Compound & Symmetry & Theory & Remark & ΔH_mix relative to Mg2Ge (Fm-3m) and Ba2Ge (Fm-3m) [meV atom⁻¹] \\
\hline
Ba3Mg5Ge4 & P-43m & PET-OMAD-S (machine-learned potential) & doubtful: the cell and its end members may not have kept one structure & 77.99 \\
BaMgGe & F-43m & PET-OMAD-S (machine-learned potential) & - & 4.756 \\